{"compound": "IrInSc2O8", "space_group": "Cmmm", "method": "r2SCAN", "total solar absorptance of an opaque surface [%]": 67, "fraction of daylight transmitted by a 10-nm-thick film [%]": 52, "width of the photon-energy range with hyperbolic dispersion [eV]": 0.00, "avg. Im ε_inter for λ from 800 to 2500 nm": 7.4}
{"compound": "GaGeSb", "space_group": "P-3m1", "method": "r²SCAN+rVV10", "total solar absorptance of an opaque surface [%]": 58, "fraction of daylight transmitted by a 10-nm-thick film [%]": 28, "width of the photon-energy range with hyperbolic dispersion [eV]": 0.00, "avg. Im ε_inter for λ from 800 to 2500 nm": 5.4}
{"compound": "CoLaC", "space_group": "P21/c", "method": "r2SCAN", "total solar absorptance of an opaque surface [%]": 48, "fraction of daylight transmitted by a 10-nm-thick film [%]": 21, "width of the photon-energy range with hyperbolic dispersion [eV]": 0.00, "avg. Im ε_inter for λ from 800 to 2500 nm": 26}
{"compound": "NiNb2SeS4", "space_group": "Cmcm", "method": "r²SCAN+rVV10", "total solar absorptance of an opaque surface [%]": 61, "fraction of daylight transmitted by a 10-nm-thick film [%]": 38, "width of the photon-energy range with hyperbolic dispersion [eV]": 0.05, "avg. Im ε_inter for λ from 800 to 2500 nm": 9.1}
{"compound": "PdScAs", "space_group": "P-62m", "method": "r2SCAN", "total solar absorptance of an opaque surface [%]": 53, "fraction of daylight transmitted by a 10-nm-thick film [%]": 23, "width of the photon-energy range with hyperbolic dispersion [eV]": 0.00, "avg. Im ε_inter for λ from 800 to 2500 nm": 16}
{"compound": "ZrSiAs2", "space_group": "Pm", "method": "r2SCAN", "total solar absorptance of an opaque surface [%]": 49, "fraction of daylight transmitted by a 10-nm-thick film [%]": 17, "width of the photon-energy range with hyperbolic dispersion [eV]": 0.00, "avg. Im ε_inter for λ from 800 to 2500 nm": 19}
{"compound": "Y6NiSe5", "space_group": "C2/m", "method": "r2SCAN", "total solar absorptance of an opaque surface [%]": 62, "fraction of daylight transmitted by a 10-nm-thick film [%]": 59, "width of the photon-energy range with hyperbolic dispersion [eV]": 0.00, "avg. Im ε_inter for λ from 800 to 2500 nm": 19}
{"compound": "SmMgTl", "space_group": "P-62m", "method": "r2SCAN", "total solar absorptance of an opaque surface [%]": 42, "fraction of daylight transmitted by a 10-nm-thick film [%]": 18, "width of the photon-energy range with hyperbolic dispersion [eV]": 0.00, "avg. Im ε_inter for λ from 800 to 2500 nm": 35}
{"compound": "CaAuAs", "space_group": "P63/mmc", "method": "r2SCAN", "total solar absorptance of an opaque surface [%]": 57, "fraction of daylight transmitted by a 10-nm-thick film [%]": 22, "width of the photon-energy range with hyperbolic dispersion [eV]": 0.00, "avg. Im ε_inter for λ from 800 to 2500 nm": 9.0}
{"compound": "LaAs2P", "space_group": "Pm", "method": "r2SCAN", "total solar absorptance of an opaque surface [%]": 57, "fraction of daylight transmitted by a 10-nm-thick film [%]": 30, "width of the photon-energy range with hyperbolic dispersion [eV]": 0.00, "avg. Im ε_inter for λ from 800 to 2500 nm": 13}
{"compound": "NbCu3O4", "space_group": "I-42m", "method": "r2SCAN", "total solar absorptance of an opaque surface [%]": 72, "fraction of daylight transmitted by a 10-nm-thick film [%]": 51, "width of the photon-energy range with hyperbolic dispersion [eV]": 0.00, "avg. Im ε_inter for λ from 800 to 2500 nm": 0.86}
{"compound": "Sn2SeS", "space_group": "R-3m", "method": "r²SCAN+rVV10", "total solar absorptance of an opaque surface [%]": 44, "fraction of daylight transmitted by a 10-nm-thick film [%]": 11, "width of the photon-energy range with hyperbolic dispersion [eV]": 0.00, "avg. Im ε_inter for λ from 800 to 2500 nm": 19}
{"compound": "EuS", "space_group": "Pm-3m", "method": "r2SCAN", "total solar absorptance of an opaque surface [%]": 78, "fraction of daylight transmitted by a 10-nm-thick film [%]": 83, "avg. Im ε_inter for λ from 800 to 2500 nm": 7.1}
{"compound": "Ni5La2C3", "space_group": "P4/mbm", "method": "r2SCAN", "total solar absorptance of an opaque surface [%]": 51, "fraction of daylight transmitted by a 10-nm-thick film [%]": 36, "width of the photon-energy range with hyperbolic dispersion [eV]": 0.00, "avg. Im ε_inter for λ from 800 to 2500 nm": 30}
{"compound": "TlTe2O6", "space_group": "Fd-3m", "method": "r2SCAN", "total solar absorptance of an opaque surface [%]": 69, "fraction of daylight transmitted by a 10-nm-thick film [%]": 95, "avg. Im ε_inter for λ from 800 to 2500 nm": 11}
{"compound": "AuRuBa2N", "space_group": "P4/mmm", "method": "r²SCAN+rVV10", "total solar absorptance of an opaque surface [%]": 49, "fraction of daylight transmitted by a 10-nm-thick film [%]": 45, "width of the photon-energy range with hyperbolic dispersion [eV]": 0.24, "avg. Im ε_inter for λ from 800 to 2500 nm": 14}
{"compound": "AgBi3O6", "space_group": "Cmc21", "method": "r2SCAN", "total solar absorptance of an opaque surface [%]": 75, "fraction of daylight transmitted by a 10-nm-thick film [%]": 77, "width of the photon-energy range with hyperbolic dispersion [eV]": 0.15, "avg. Im ε_inter for λ from 800 to 2500 nm": 9.3}
{"compound": "Ti4HfSe10", "space_group": "P-3m1", "method": "r²SCAN+rVV10", "total solar absorptance of an opaque surface [%]": 59, "fraction of daylight transmitted by a 10-nm-thick film [%]": 43, "width of the photon-energy range with hyperbolic dispersion [eV]": 0.00, "avg. Im ε_inter for λ from 800 to 2500 nm": 12}
{"compound": "beta-Sr2GeN2", "method": "r2SCAN", "total solar absorptance of an opaque surface [%]": 73, "fraction of daylight transmitted by a 10-nm-thick film [%]": 74, "width of the photon-energy range with hyperbolic dispersion [eV]": 0.56, "avg. Im ε_inter for λ from 800 to 2500 nm": 4.1}
{"compound": "Tl4Se2S", "space_group": "Cmcm", "method": "r²SCAN+rVV10", "total solar absorptance of an opaque surface [%]": 66, "fraction of daylight transmitted by a 10-nm-thick film [%]": 47, "width of the photon-energy range with hyperbolic dispersion [eV]": 0.00, "avg. Im ε_inter for λ from 800 to 2500 nm": 9.8}
{"compound": "Y2CO", "space_group": "C2/c", "method": "r2SCAN", "total solar absorptance of an opaque surface [%]": 70, "fraction of daylight transmitted by a 10-nm-thick film [%]": 55, "width of the photon-energy range with hyperbolic dispersion [eV]": 0.00, "avg. Im ε_inter for λ from 800 to 2500 nm": 9.3}
{"compound": "MoZrSb4", "space_group": "Cm", "method": "r2SCAN", "total solar absorptance of an opaque surface [%]": 49, "fraction of daylight transmitted by a 10-nm-thick film [%]": 18, "width of the photon-energy range with hyperbolic dispersion [eV]": 0.00, "avg. Im ε_inter for λ from 800 to 2500 nm": 20}
{"compound": "Ba5Al5Sb", "space_group": "P-6m2", "method": "r2SCAN", "total solar absorptance of an opaque surface [%]": 49, "fraction of daylight transmitted by a 10-nm-thick film [%]": 28, "width of the photon-energy range with hyperbolic dispersion [eV]": 0.00, "avg. Im ε_inter for λ from 800 to 2500 nm": 23}
{"compound": "Hg2LiI", "space_group": "Cmcm", "method": "r²SCAN+rVV10", "total solar absorptance of an opaque surface [%]": 55, "fraction of daylight transmitted by a 10-nm-thick film [%]": 42, "width of the photon-energy range with hyperbolic dispersion [eV]": 0.66, "avg. Im ε_inter for λ from 800 to 2500 nm": 6.5}